Simulation summary

free-standing (111) slab of polar orthorhombic (Pca21) Hf₀.₅Zr₀.₅O₂ with 5 cation layers, c-axis polarization, alternating hafnium and zirconium planes, uptake of 2 H₂O per face, negative face gaining 1 H⁺ from the positive face, both per 45 Å² cell / LDA on r²SCAN+rVV10 geometries (remark: not checked against measurements) / surface formation energy (mean of both faces, relative to the crystal and free H2O at 0 K) 0.22 J/m² / ΔE vs. bulk m-phase (P21/c) and free H₂O at 0 K 106.3 meV per cation / bulk energy of the parent phase with respect to monoclinic P21/c bulk 43.3 meV per cation / reaction energy per cell of the bare film taking up H₂O (negative when exothermic) -7.750 eV
a free-standing (-101) film of 8 cation layers cut from monoclinic (P21/c) ZrO2, with 3 × (O replaced by NH) on each face per 35 Å² cell / HSE06 on r²SCAN+rVV10 geometries (remark: not checked against measurements) / surface formation energy (mean of both faces, relative to the crystal and free NH3 and H2O at 0 K) 2.63 J/m² / excess energy over the bulk monoclinic (P21/c) polymorph and free NH₃ and H₂O molecules at 0 K 725.0 meV per cation / reaction energy relative to the bare film per O replaced by NH, with NH₃ consumed and H₂O released (negative if favorable) 0.927 eV
free-standing (100) slab of polar orthorhombic (Pca21) HfO₂ with 6 cation layers, polarization along c, H₂O adsorbed on both sides, 2 per side per 25 Å² surface cell / one-shot HSE06 on r²SCAN+rVV10 orbitals and geometries (remark: the same calculation in r2SCAN+rVV10 missed its lab check) / surface formation energy (mean of both faces, relative to the crystal and free H2O at 0 K) 0.03 J/m² / adsorption energy per H₂O relative to the bare film (negative if favorable) -1.187 eV